Simulation summary

Compound & Space group & Case & Theory & Remark & ΔE_sub [eV] \\
\hline
Ti3TaC2 & P63/mmc & F substituting for C, 1 in 16 & HSE & - & -1.9 \\
rhombohedral TiTa5C3 & R3 & molybdenum-on-tantalum substitution (site 2 of 3), 1 in every 20 substituted & GGA-PBEsol & - & 0.6 \\
cinnabar-type mercury monoxide & - & germanium-on-oxygen substitution, 1 in every 12 substituted & r2SCAN+D3(BJ) & - & 2.6 \\
tetragonal Ti4Cu3Al & P4mm & hafnium-on-titanium substitution (site 2 of 4), 1 in every 16 substituted & r2SCAN+SOC & doubtful: it includes the strain energy of another functional's geometry & 0.1 \\